{"formula": "amorphous SiO2 with 4.1 F per nm²", "case": "reaction MoOCl4 → MoOCl3* + Cl* (opening one of the surface's Si-O bonds), 1.45 nm² cell", "xc": "optB88-vdW//r2SCAN+rVV10", "remark": "not checked against measurements; one patch of a glass that a learned potential made; the slab has a lower form", "ΔE_r for forming the adsorbed products from the non-interacting reactants [eV]": -0.56}
{"formula": "cobaltocene-exposed amorphous Al2O3 (7.2 OH·nm⁻²) carrying O-Co(C5H5)* from reaction with O-H*, with CpH released", "case": "reaction Co(C5H5)* + H2 → CoH* + CpH, lateral cell area: 1.11 nm²", "xc": "HSE06-D3(BJ)//r2SCAN+rVV10", "remark": "not checked against measurements; its electronic state is in doubt; one patch of a glass that a learned potential made; the precursor's own reaction is doubtful; the reference surface isn't in its lowest form; the reference surface relaxed to a lower form; the slab has a lower form; the surface rearranged as it relaxed", "ΔE_r for forming the adsorbed products from the non-interacting reactants [eV]": 1.05, "energy of the separated products relative to the separated reactants [eV]": 0.95, "E_des of the gaseous product [eV]": -0.10}
{"formula": "HfO2 (amorphous, 6.7 surface F per nm²)", "case": "reaction [C4H9S]* + MoCl5 → Cl* + [C4H9S]MoCl4 at a full inhibitor layer of butanethiol (bound by BuSH + F* → C4H9S* + HF; 4.2 per nm²), less one molecule per cell,, lateral cell area: 1.19 nm²", "xc": "r2SCAN+rVV10", "remark": "not checked against measurements; one patch of a glass that a learned potential made; the slab has a lower form", "ΔE_r for forming the adsorbed products from the non-interacting reactants [eV]": -1.24, "energy of the separated products relative to the separated reactants [eV]": -0.21}
{"formula": "disordered RuO2 layer on Ru(0001), with 3.8 OH per nm² (a model of ruthenium's native oxide)", "case": "reaction [C2H3O2]* + Ru(EtCp)2 → EtCp* + [C2H3O2]Ru(EtCp)* (Ru(EtCp)2 = bis(ethylcyclopentadienyl)ruthenium) at a full inhibitor layer of acetic acid (bound by AcOH + OH* → C2H3O2* + H2O; 3.8 per nm²), less one molecule per cell,, lateral cell area: 1.57 nm²", "xc": "rev-vdW-DF2//r2SCAN+rVV10", "remark": "not checked against measurements; a product has no bond to the surface, and might desorb; its electronic state is in doubt; one patch of a glass that a learned potential made; the reference layer relaxed to a lower form", "ΔE_r for forming the adsorbed products from the non-interacting reactants [eV]": 1.85}
{"formula": "GaN(0001), with OH on three in four of the top Ga atoms and H2O on the rest", "case": "reaction O-H* + MoO2Cl2 → O-MoOCl2(OH)*, 1.05 nm² cell", "xc": "ωB97M-V//r2SCAN+rVV10", "remark": "not checked against measurements; other bonds change too; the polar slab has an unscreened field; the slab has a lower form", "ΔE_r for forming the adsorbed products from the non-interacting reactants [eV]": -0.78}
{"formula": "amorphous MoO3 with 4.1 OH per nm² (a model of molybdenum's native oxide)", "case": "reaction O-H* + MoO2Cl2 → O-MoO2Cl* + HCl at a full inhibitor layer of pyridine (bound by pyridine → C5H4N* + H*; 2.0 per nm²), 1.46 nm² cell", "xc": "HSE06-D3(BJ)//r2SCAN+rVV10", "remark": "not checked against measurements; a structure isn't fully relaxed; one patch of a glass that a learned potential made", "energy of the separated products relative to the separated reactants [eV]": -0.51}
{"formula": "silicon (100)-(2×1) surface in which every dimer carries one NH2 group and one hydrogen atom (NH2 always on the same side of the row)", "case": "reaction Si-H* + Hf(MeCp)2Me(OMe) → Si-Hf(MeCp)2(OMe)* + CH4 (Hf(MeCp)2Me(OMe) = methoxo(methyl)bis(methylcyclopentadienyl)hafnium), lateral cell area: 1.18 nm²", "xc": "r2SCAN+rVV10", "remark": "not checked against measurements; the gaseous product is hardly bound there", "ΔE_r for forming the adsorbed products from the non-interacting reactants [eV]": -0.21}
{"formula": "wurtzite CoO(0001) with 5.7 bridging OH per nm² (a model of cobalt's native oxide)", "case": "reaction O-H* + HfCp(NMe2)3 → O-Hf(NMe2)3* + CpH (HfCp(NMe2)3 = (cyclopentadienyl)tris(dimethylamido)hafnium), 1.40 nm² cell", "xc": "r2SCAN+rVV10", "remark": "not checked against measurements", "ΔE_r for forming the adsorbed products from the non-interacting reactants [eV]": -1.91, "energy of the separated products relative to the separated reactants [eV]": -1.45, "E_des of the gaseous product [eV]": 0.47}
{"formula": "W(110), with half a layer of O in threefold hollows (2×1)", "case": "reaction MoOCl4 → MoOCl3* + Cl*, 1.13 nm² cell", "xc": "optB88-vdW//r2SCAN+rVV10", "remark": "not checked against measurements; a structure isn't fully relaxed", "ΔE_r for forming the adsorbed products from the non-interacting reactants [eV]": -3.31}
{"formula": "Ru(0001), with a full layer of H in fcc hollows", "case": "reaction MoOCl4 → MoCl4* + O*, 1.01 nm² cell", "xc": "rev-vdW-DF2//r2SCAN+rVV10", "remark": "not checked against measurements", "energy change from isolated reactants to adsorbed products, surface annealed [eV]": 0.35}
{"formula": "Cu2O(100) with 5.6 bridging OH per nm² (a model of copper's native oxide), carrying the product of O-H* + Ru(EtCp)(NC4H4) → O-Ru(EtCp)* + pyrrole", "case": "reaction Ru(EtCp)* + H2 → RuH(EtCp)* + H* (with that H on an atom that held the fragment), lateral cell area: 1.43 nm²", "xc": "optB88-vdW//r2SCAN+rVV10", "remark": "not checked against measurements; the precursor's own reaction is doubtful", "ΔE_r for forming the adsorbed products from the non-interacting reactants [eV]": 0.60}
{"formula": "hydroxylated wurtzite ZnO(0001) (5.6 bridging OH/nm²)", "case": "reaction O-H* + HfCl4 → O-HfCl3* + HCl at a full inhibitor layer of aniline (bound by aniline + OH* → C6H6N* + H2O; 4.9 per nm²), less one molecule per cell,, lateral cell area: 1.44 nm²", "xc": "r2SCAN+rVV10", "remark": "not checked against measurements; other bonds change too; the polar slab has an unscreened field; the reference layer relaxed to a lower form", "energy of the separated products relative to the separated reactants [eV]": 0.59}
{"formula": "clean c-TaN(100), distorted", "case": "reaction Hf(NMe2)4 → Hf(NMe2)3* + NMe2* (Hf(NMe2)4 = tetrakis(dimethylamido)hafnium), lateral cell area: 1.54 nm²", "xc": "rev-vdW-DF2//r2SCAN+rVV10", "remark": "not checked against measurements; a structure isn't fully relaxed; its electronic state is in doubt; the ideal slab's distortion is peculiar to this cell", "ΔE_r for forming the adsorbed products from the non-interacting reactants [eV]": -3.52}
{"formula": "a-Ta2O5 with a surface OH coverage of 4.7 per nm²", "case": "reaction Ru(cymene)(chd) → Ru(cymene)* + chd (Ru(cymene)(chd) = (1,3-cyclohexadiene)(p-cymene)ruthenium), lateral cell area: 1.27 nm²", "xc": "rev-vdW-DF2//r2SCAN+rVV10", "remark": "not checked against measurements; one patch of a glass that a learned potential made; the slab has a lower form", "ΔE_r for forming the adsorbed products from the non-interacting reactants [eV]": 1.13, "energy of the separated products relative to the separated reactants [eV]": 1.83, "E_des of the gaseous product [eV]": 0.70}
{"formula": "amorphous Si3N4 with 4.3 NH2 and 4.3 NH per nm²", "case": "reaction Ir(MeCp)(chd) → Ir(MeCp)* + chd (Ir(MeCp)(chd) = (1,3-cyclohexadiene)(methylcyclopentadienyl)iridium), 1.16 nm² cell", "xc": "rev-vdW-DF2//r2SCAN+rVV10", "remark": "not checked against measurements; its edge-sharing tetrahedra may be unusually reactive; one patch of a glass that a learned potential made; the slab has a lower form", "ΔE_r for forming the adsorbed products from the non-interacting reactants [eV]": 1.67, "energy of the separated products relative to the separated reactants [eV]": 2.00, "E_des of the gaseous product [eV]": 0.33}
{"formula": "bare (111) face of copper", "case": "reaction Co(CO)3(NO) → Co(CO)2(NO)* + CO* at a full inhibitor layer of aniline (bound by aniline → C6H6N* + ½ H2; 5.4 per nm²), less one molecule per cell,, lateral cell area: 1.48 nm²", "xc": "rev-vdW-DF2//r2SCAN+rVV10", "remark": "not checked against measurements", "ΔE_r for forming the adsorbed products from the non-interacting reactants [eV]": 1.32}